{"compound": "(2×1)-reconstructed Ge(100) surface with each dimer capped by one OH and one H and all OH on the same side of the row", "system": "band of the torsion of OH bonded to Ge (the lower in wavenumber of 2 such; one mode per cell) at the reacting site after the step O-H* + Hf(NEtMe)4 → O-Hf(NEtMe)3* + HNEtMe, cell area 1.3 nm²", "method": "PBEsol", "remark": "not checked against measurements; the product may have lower forms; rough, from few k-points", "per-cell infrared absorption intensity summed over x and y in the surface plane [km/mol]": 100}
{"compound": "α-cristobalite SiO2(101) slab bearing 4.9 single silanols (≡Si-OH) per square nanometer of surface", "system": "band of the antisymmetric C-H stretch of CH2 bonded to two C (mixed with the antisymmetric C-H stretch of CH2 bonded to C and Si; one mode per cell) at the reacting site after the step O-H* + Si(nPr)Cl3 → O-Si(nPr)Cl2* + HCl, cell area 1.6 nm²", "method": "rev-vdW-DF2", "remark": "not checked against measurements; the product may have lower forms", "absolute IR intensity A per cell (E-field perpendicular to the surface) [km/mol]": 0.9}
{"compound": "otherwise hydrogen-covered silicon (110) face", "system": "band of the Ge-H stretch of GeH3 bonded to Ge (one mode per cell) at the reacting site before the step GeH3* → GeH* + H2(g) (at two bonded surface atoms (Ge-GeH3 and Ge-H)), cell area 1.3 nm²", "method": "PBEsol", "remark": "not checked against measurements; rough, from few k-points", "per-cell infrared absorption intensity summed over x and y in the surface plane [km/mol]": 260}
{"compound": "β-Si3N4(0001) with NH2 and NH coverages of 6.0 and 6.0 nm⁻²", "system": "band of the scissor of NH2 bonded to Hf and Si (one mode per cell) at the reacting site after the step N-H* + Hf(NEtMe)4 → N-Hf(NEtMe)3* + HNEtMe, cell area 1.5 nm²", "method": "PBEsol", "remark": "not checked against measurements; the product may have lower forms; rough, from few k-points", "per-cell infrared absorption intensity summed over x and y in the surface plane [km/mol]": 38}
{"compound": "OH-terminated α-Al2O3(0001) with 15.3 bridging OH nm⁻²", "system": "band of the bend of OH bonded to two Al (the highest in wavenumber of 5 such; one mode per cell) at the reacting site after the step O-H* + MoCl5 → O-MoCl4* + HCl, cell area 1.4 nm²", "method": "PBEsol", "remark": "not checked against measurements; the product may have lower forms", "absolute IR intensity A per cell (E-field perpendicular to the surface) [km/mol]": 1.0}
{"compound": "hydroxylated (-111) surface of monoclinic HfO2 with 2.3 terminal OH/nm², 2.3 bridging OH/nm² and 2.3 H2O/nm²", "system": "band of the bend of OH bonded to two Hf (mixed with the wag of OH2 bonded to Hf; bend of OH bonded to Hf; the lower in wavenumber of 2 such; 5 modes per cell), cell area 1.3 nm²", "method": "rev-vdW-DF2", "remark": "not checked against measurements", "absolute IR intensity A per cell (E-field perpendicular to the surface) [km/mol]": 210}
{"compound": "pristine Cu(111)", "system": "band of the symmetric Cu-N stretch of NH bonded to C and two Cu (one mode per cell) at the reacting site after the step aniline → NHPh* + H* (aniline dissociates at a bond to H), cell area 0.9 nm²", "method": "PBEsol", "remark": "not checked against measurements; the product may have lower forms", "absolute IR intensity A per cell (E-field perpendicular to the surface) [km/mol]": 4.6}
{"compound": "pristine Ru(0001)", "system": "band of the antisymmetric C-H stretch of CH3 bonded to O (2 modes per cell) at the reacting site before the step OMe* + H* → MeOH (earlier: MeOH dissociates at a bond to H), cell area 1.0 nm²", "method": "PBEsol", "remark": "not checked against measurements", "absolute IR intensity A per cell (E-field perpendicular to the surface) [km/mol]": 0.0}
{"compound": "clean Si0.75Ge0.25(001)-2×1", "system": "band of the rock of SiH2 bonded to two Si (mixed with the wag of H bonded to two Si; motion of the slab's own bonds; the higher in wavenumber of 2 such; one mode per cell) at the reacting site after the step Si2H6(g) → Si2H5* + H* (at the two atoms of one dimer (bare Si and bare Si)), cell area 2.4 nm²", "method": "rev-vdW-DF2", "remark": "not checked against measurements; the product may have lower forms", "absolute IR intensity A per cell (E-field perpendicular to the surface) [km/mol]": 2.5}
{"compound": "hydroxylated (-111) surface of monoclinic ZrO2 with 2.3 terminal OH/nm², 2.3 bridging OH/nm² and 2.3 H2O/nm²", "system": "band of the O-H stretch of OH bonded to Zr (3 modes per cell), cell area 1.3 nm²", "method": "PBEsol", "remark": "not checked against measurements", "absolute IR intensity A per cell (E-field perpendicular to the surface) [km/mol]": 23}
{"compound": "bare AlN(10-10)", "system": "band of the antisymmetric C-H stretch of CH3 bonded to Si (the higher in wavenumber of 2 such; 2 modes per cell) at the reacting site after the step SiMe3(NMe2) → SiMe3* + NMe2*, cell area 0.9 nm²", "method": "rev-vdW-DF2", "remark": "not checked against measurements; the product may have lower forms", "absolute IR intensity A per cell (E-field perpendicular to the surface) [km/mol]": 0.1}
{"compound": "otherwise H-covered Si0.25Ge0.75(001)-2×1", "system": "band of the antisymmetric deformation of SiH3 bonded to Si (4 modes per cell) at the reacting site after the step Si2H6(g) → SiH3* + SiH3* (at the two atoms of one dimer (bare Si and bare Si)), 2.5 nm² cell", "method": "r2SCAN+rVV10", "remark": "not checked against measurements; this method's intensities are noisy on Si and Ge, and weak ones by twofold or more; the product may have lower forms", "absolute IR intensity A per cell (E-field perpendicular to the surface) [km/mol]": 3.3}
{"compound": "(110) face of zinc-blende ZnS covered with one H2S per outermost zinc atom, with one in three molecules dissociated into SH and H", "system": "band of the Zn-S stretch of SH bonded to Zn (2 modes per cell), cell area 1.2 nm²", "method": "PBEsol", "remark": "not checked against measurements; rough, from few k-points", "per-cell infrared absorption intensity summed over x and y in the surface plane [km/mol]": 76}